Simulation summary

Task: estimate the r2SCAN on r2SCAN+rVV10 geometries result for a C atom (in C9H23HfN2O; bonded to 3 H and N; 3.0 Å above the adsorbate-free surface's top heavy atom) of the adsorbed product of the step O-Hf(NEtMe)3* + iPrOH → O-Hf(NEtMe)2(OiPr)* + HNEtMe (earlier: Hf(NEtMe)4 binds at O-H and loses NEtMe as HNEtMe) on SiO$_{2}$(101) (α-cristobalite, single SiOH: 4.9 nm⁻²) (adsorbate coverage of 0.61 per nm²) (remark: the product may have lower forms).
Answer: Bader effective charge of carbon in the ground state 0.36 e, Q$_{Bader}$ of C (final state, incl. core-hole charge) -0.76 e and Bader electron gain ΔN of the adsorbate in response to core ionization (overestimates the transferred charge) 0.09